Simulation summary

crystal	symmetry	method	result
CaS<sub>3</sub>	Aea2	DFT-r2SCAN	volume per atom 22 Å^3/atom
Au3AgCu2	P4/mmm	MACE-MPA-0 (machine-learned potential)	E<sub>f</sub> -0.1 eV/atom